Simulation summary

We ran RPBE//rev-vdW-DF2 on CH3CH(CH3)OH(ad) → CH3C(CH3)OH(ad) + H(ad) on EtCp/Mo(110) (EtCp precoverage 2.3 × 10¹⁴ cm⁻²) (1.75 nm² cell) (remark: the reactant is unbound in this method, so this means little) and found that its activation barrier relative to the adsorbed reactant is 1.61 eV.